formula; symmetry; case; method; remark; result
Pt-In compound PtIn4; P4/nbm; (101) facet, t_film = 6.4 Å; r2SCAN meta-GGA; doubtful: it includes the strain energy of another functional's geometry; surface energy 0.67 J/m²
Ru-Ir compound RuIr3; P4/mmm; (110) facet, t_film = 3.8 Å; r2SCAN+SOC; -; work function 5.48 eV
ordered Mg0.875Zn0.125; P3m1; neutral Mg(Zn) center, supercell size: 72 atoms; r2SCAN meta-GGA; -; "mean outward shift of the defect site's first shell of neighbours 0.064 Å; largest shift of a host atom 0.071 Å"
niobium molybdenum rhenium sulfide (NbMo2ReS8); Imm2; neutral V(S) center (site 4 of 4), supercell size: 24 atoms; r2SCAN meta-GGA; -; "theoretical widest gap near the Fermi level 0.404 eV; theoretical gap between filled and empty levels 0.404 eV"
Pt5NiGeSi2; I-4m2; (100) surface, 7.8 Å film; DFT (PBEsol); doubtful; density of states within about 0.2 eV of the Fermi level 0.442 states/eV per atom
magnesium zinc sulfide (Mg3Zn4S7); Cm; neutral V(Zn) center (site 3 of 4), 42-atom host supercell, chemical potentials taken from the elemental phases; PET-OMat-S (machine-learned potential); -; formation energy 4.12 eV
titanium iridium silicide (Ti4Ir7Si6); Im-3m; -; r2SCAN meta-GGA; -; density of states within about 0.4 eV of the Fermi level 0.675 states/eV per atom
Sr-Ir-Zn compound SrIr2Zn; R-3m; -; HSE06 hybrid DFT; -; density of states within about 0.4 eV of the Fermi level 0.491 states/eV per atom
Cr-Co compound CrCo5; Amm2; (010) facet, t_film = 4.9 Å; MEAM (force field); -; surface energy 1.98 J/m²
Th2S2SeH2; R-3m; sheet, 3 layers; HSEsol; -; theoretical band gap 3.48 eV
K2Cr2O7; C2/c; -; DD-RSH-CAM; -; "theoretical widest gap near the Fermi level 7.102 eV; theoretical gap between filled and empty levels 7.102 eV"
Y-Ti-Co compound YTi2Co3; P4/mmm; Sc(Ti) center, substituted fraction x = 1/8; SOGGA; -; "density of states within about 0.4 eV of the Fermi level 0.871 states/eV per atom; spin polarisation near the Fermi level 1.52 %; net spin moment of the cell 6.429 μB; largest spin moment on one atom 0.749 μB"